formula & symmetry & case & functional & remark & result \\
\hline
4H-SiC & P63mc & Ru on Si's site, 4H polytype, charge +1, spin 1/2, on the hexagonal site of Si, about C1 symmetry & HSE06 hybrid DFT & sensitive to the k-mesh & N↑ − N↓ summed over all C atoms 0.14 electrons; N↑ − N↓ summed over all Ru atoms 0.73 electrons; N↑ − N↓ summed over all Si atoms 0.13 electrons \\
MoN & Pnma & interstitial Ta & PBEsol on r2SCAN geometries & not checked against measurements; the perfect host can distort, which makes this less sure; it pushes an atom of Mo off its site & E$_{sol}$(Ta) vs. bulk Ta 7.23 eV \\